Computed values

formula & space group & case & method & remark & highest optical phonon frequency at Γ [cm-1] & experiment \\
\hline
MoSSe & - & nanosheet, +2.4% uniaxial strain along a shortest lattice vector & PET-OMAD-S (machine-learned potential) & without LO-TO splitting & 428 & - \\
hcp Ir & P63/mmc & +2% biaxial strain in the (0001) plane & MEAM (force field) & without LO-TO splitting & 273 & - \\
bismuth & I41/amd, no. 141 & - & LDA & without LO-TO splitting & 81 & Bi (phase not stated): highest zone-centre phonon 97 cm⁻¹ (single crystal, A1g mode, Raman spectroscopy) \\
PdAu7 & Fm-3m, no. 225 & - & LDA & without LO-TO splitting & 185 & - \\
PbZrO2I2 & P4mm, no. 99 & - & PBE+D3(BJ) & without LO-TO splitting & 476 & - \\
NiAs-type manganese selenide & - & - & PET-OMat-S (machine-learned potential) & without LO-TO splitting & 185 & - \\
ScLuO3 & P3m1, no. 156 & - & PBEsol & without LO-TO splitting & 550 & - \\
B2 ruthenium aluminide & Pm-3m, no. 221 & -0.8% uniaxial strain along [001] & PBEsol & without LO-TO splitting & 326 & - \\